| crystal | symmetry | observed | theory | remark | result |
|---|---|---|---|---|---|
| CsFeHfTe4 | Cm | - | r2SCAN | - | maximum atomic magnetic moment μ$_{max}$ 3.43 μ_B; magnetization 0.00 T; magnetic energy difference ΔE = E$_{other}$ − E$_{FM}$ (lowest-energy other order) -215 meV per magnetic atom |
| Ce1 O6 Sc2 Y1 | No. 26 | - | r2SCAN+U | the magnetic order is undecided | maximum atomic magnetic moment μ$_{max}$ 0.94 μ_B; magnetization 0.09 T; magnetic energy difference ΔE = E$_{other}$ − E$_{FM}$ (lowest-energy other order) 0.0 meV per magnetic atom |
| Ir1 O6 Ru1 V1 | No. 102 | - | r2SCAN | - | maximum atomic magnetic moment μ$_{max}$ 0.95 μ_B; magnetization 0.25 T; absolute value of the spin polarization at E$_F$ 57 %; magnetic energy difference ΔE = E$_{other}$ − E$_{FM}$ (lowest-energy other order) 26.9 meV per magnetic atom |
| Au1 Cd1 Gd1 | No. 189 | - | r2SCAN | - | maximum atomic magnetic moment μ$_{max}$ 7.16 μ_B; magnetization 1.27 T; absolute value of the spin polarization at E$_F$ 1 %; magnetic energy difference ΔE = E$_{other}$ − E$_{FM}$ (lowest-energy other order) 9 meV per magnetic atom |
| Cd1 Fe1 O3 | No. 148 | - | r2SCAN | - | maximum atomic magnetic moment μ$_{max}$ 3.25 μ_B; magnetization 0.81 T; absolute value of the spin polarization at E$_F$ 100 %; magnetic energy difference ΔE = E$_{other}$ − E$_{FM}$ (lowest-energy other order) 2 meV per magnetic atom |
| PbFe$_2$O$_4$·H$_2$O | No. 8 | - | r2SCAN+rVV10 | - | maximum atomic magnetic moment μ$_{max}$ 3.48 μ_B; magnetization 0.00 T; magnetic energy difference ΔE = E$_{other}$ − E$_{FM}$ (lowest-energy other order) -429.5 meV per magnetic atom |
| antiperovskite Fe$_3$CuN | - | Fe3CuN (antiperovskite, Pm-3m): saturation magnetisation 0.504 T (300 K, 80 nm thick polycrystalline film; value depends on thickness) | r2SCAN | - | maximum atomic magnetic moment μ$_{max}$ 2.51 μ_B; magnetization 1.72 T; absolute value of the spin polarization at E$_F$ 74 %; magnetic energy difference ΔE = E$_{other}$ − E$_{FM}$ (lowest-energy other order) 21 meV per magnetic atom |
| Gd2CdS4 | I-42d | - | PBE | - | maximum atomic magnetic moment μ$_{max}$ 6.88 μ_B; magnetization 0.00 T; magnetic energy difference ΔE = E$_{other}$ − E$_{FM}$ (lowest-energy other order) -3 meV per magnetic atom |
| As2 Ba1 Mn1 | No. 25 | - | r2SCAN | - | maximum atomic magnetic moment μ$_{max}$ 3.96 μ_B; magnetization 0.00 T; absolute value of the spin polarization at E$_F$ 0.0 %; magnetic energy difference ΔE = E$_{other}$ − E$_{FM}$ (lowest-energy other order) -447 meV per magnetic atom |
| Ca10 Mn2 N7 | No. 164 | - | r2SCAN | - | maximum atomic magnetic moment μ$_{max}$ 3.42 μ_B; magnetization 0.00 T; absolute value of the spin polarization at E$_F$ 0.0 %; magnetic energy difference ΔE = E$_{other}$ − E$_{FM}$ (lowest-energy other order) -469 meV per magnetic atom |
| Cr1 F6 Li1 Mn1 | No. 102 | Cr1 F6 Li1 Mn1 (phase not stated): saturation moment per atom 0.456 μB (4.2 K) | HSE06 | - | maximum atomic magnetic moment μ$_{max}$ 4.26 μ_B; magnetization 0.00 T; magnetic energy difference ΔE = E$_{other}$ − E$_{FM}$ (lowest-energy other order) -3 meV per magnetic atom |
| Fe1 Ge1 Hf1 | No. 62 | - | r2SCAN | - | maximum atomic magnetic moment μ$_{max}$ 2.44 μ_B; magnetization 0.51 T; absolute value of the spin polarization at E$_F$ 20 %; magnetic energy difference ΔE = E$_{other}$ − E$_{FM}$ (lowest-energy other order) 41 meV per magnetic atom |